{"compound": "Ni3Pt5Si8Ge8", "space_group": "No. 139", "method": "r²SCAN+rVV10", "density of electronic states g(E) within roughly 0.4 eV on either side of the Fermi level [states/eV per atom]": 0.324}
{"compound": "AlSbSe4", "space_group": "No. 12", "system": "neutral Sb vacancy (V_Sb), 36-atom cell", "method": "optB88-vdW", "density of electronic states g(E) within roughly 0.4 eV on either side of the Fermi level [states/eV per atom]": 0.218}
{"compound": "La2AuSb4", "space_group": "No. 115", "method": "HSE06", "density of electronic states g(E) within roughly 0.4 eV on either side of the Fermi level [states/eV per atom]": 0.332}
{"compound": "ZrNbSi2As2", "space_group": "No. 99", "method": "PBEsol", "density of electronic states g(E) within roughly 0.4 eV on either side of the Fermi level [states/eV per atom]": 0.274}
{"compound": "CuPSe", "space_group": "No. 62", "method": "r²SCAN-L", "density of electronic states g(E) within roughly 0.4 eV on either side of the Fermi level [states/eV per atom]": 0.196}
{"compound": "Nb12SeS3", "space_group": "No. 202", "method": "r2SCAN", "density of electronic states g(E) within roughly 0.4 eV on either side of the Fermi level [states/eV per atom]": 0.525}
{"compound": "MoVS3Se", "space_group": "No. 6", "method": "LDA", "density of electronic states g(E) within roughly 0.4 eV on either side of the Fermi level [states/eV per atom]": 0.567}
{"compound": "orthorhombic La2CoO4", "space_group": "No. 64", "system": "O-site P (P_O) (6-fold site), 1 in 16", "method": "r2SCAN", "density of electronic states g(E) within roughly 0.4 eV on either side of the Fermi level [states/eV per atom]": 0.125, "DOS spin polarization near E_F [%]": -31.46, "largest local magnetic moment (spin contribution) [Bohr magnetons]": 2.499}
{"compound": "VPd12", "space_group": "No. 204", "system": "Pd-site Pt (Pt_Pd), 4.17% Pt", "method": "PBEsol", "density of electronic states g(E) within roughly 0.4 eV on either side of the Fermi level [states/eV per atom]": 1.230}
{"compound": "Mg2Y2AgAu3", "space_group": "I4mm", "method": "LDA", "density of electronic states g(E) within roughly 0.4 eV on either side of the Fermi level [states/eV per atom]": 0.554}
{"compound": "Cu2InBi2Se2O4", "space_group": "No. 139", "method": "HSE06", "density of electronic states g(E) within roughly 0.4 eV on either side of the Fermi level [states/eV per atom]": 0.184}
{"compound": "W5Mo2", "space_group": "No. 166", "system": "neutral W on the Mo site (W_Mo), 28-atom cell", "method": "r2SCAN", "density of electronic states g(E) within roughly 0.4 eV on either side of the Fermi level [states/eV per atom]": 0.467}
{"compound": "Ag2GaGeTe4", "space_group": "No. 82", "system": "neutral Ge on the Ag site (Ge_Ag) (site 1 of 2), 32-atom cell", "method": "r2SCAN", "density of electronic states g(E) within roughly 0.4 eV on either side of the Fermi level [states/eV per atom]": 0.322}
{"compound": "La3Te2S", "space_group": "No. 164", "system": "neutral La self-interstitial (La_i), 24-atom cell", "method": "PBEsol", "density of electronic states g(E) within roughly 0.4 eV on either side of the Fermi level [states/eV per atom]": 0.603}
{"compound": "Y2IrNi", "space_group": "Fm-3m", "method": "LDA (VWN)", "density of electronic states g(E) within roughly 0.4 eV on either side of the Fermi level [states/eV per atom]": 0.549}
{"compound": "Hf4Co7Ge6", "space_group": "No. 229", "method": "HLE17", "density of electronic states g(E) within roughly 0.4 eV on either side of the Fermi level [states/eV per atom]": 0.604}